Computed values

BaK2GeSSe3 (P1) by BEEF-vdW -> hole mass (harmonic mean over directions) 1.524 m_e
Cu2CdSiS3Te (Cm) by PET-MAD-S 1.6 (machine-learned potential) -> lowest optical phonon at the zone centre (negative if imaginary) 51.19 cm⁻¹
RbKZnS (F-43m) by SevenNet-0 (machine-learned potential) (remark: without LO-TO splitting) -> highest zone-center phonon frequency 107 cm⁻¹
HfFeCd4 (F-43m) by DFT-HSE06 (remark: not the ground state) -> largest spin moment on one atom 3.244 μB